Computed values

PaCsSe3 [Pm-3m]
functional: GGA-PBEsol
fraction of the positive thermal expansion canceled by negative-Grüneisen modes at 300 K (PBEsol): 42 %

Ni2CuTeO6 [P1]
functional: r²SCAN
total magnetic moment per atom: 0.10 μB per atom